Crystal  Symmetry  System  Functional  Remark  Result
Zr6CoAs2  P31m  neutral Zr vacancy (13-fold site), 27-atom cell  PBEsol+DMFT  -  largest persistent d-electron local moment in the paramagnet 0.139 Bohr magnetons; largest instantaneous d-shell magnetic moment 1.469 Bohr magnetons
Mo1 S2 Te2 W1  R3m, no. 160  N_{S} defect (next to 3 Mo), 1 out of 8  LDA  doubtful: the moment doesn't fit the electron count, so bands are partly filled on this k-mesh  calculated electronic gap between occupied and empty levels 0.000 eV
Hf2 Pd6 Ti1 Zr3  Cmmm, no. 65  -  r²SCAN  -  near-Fermi-level density of states (DOS, window half-width ≈ 0.4 eV) 0.891 states/eV per atom; energy of mixing ΔE_mix (reference states: ZrTiPd2 and ZrHfPd2, both in space group P4/mmm) 2.439 meV/atom
BaHfS3 (barium hafnium sulfide)  R-3c, no. 167  -  GGA-PBEsol  -  lowest zone-centre optic mode frequency (negative when imaginary) -27.66 cm-1
CuB2SnO6  P-1  neutral Cu-on-B antisite, 30-atom cell, from the pure elements  r²SCAN  -  energy of formation 7.1 eV
In2 Pd1 Zr1  -  thin (001)-oriented layer, thickness ≈ 10 Å, indices referred to the ordered cell  GGA-PBEsol  -  work function Φ 4.1 eV
GdTe2 (gadolinium ditelluride)  P4/nmm, no. 129  -  HSE06  -  net magnetization 2.3 μB/atom
C1 Ge1 Sn2  Pmc21, no. 26  -  r²SCAN  -  lattice constant a 3.910 Å; cell parameter along the b axis 6.871 Å; c-axis length 6.473 Å; D_calc 6.151 g/cm³; average nearest-neighbor distance 2.323 Å; mean Sn–neighbor distance (2 nearest neighbors) 2.253 Å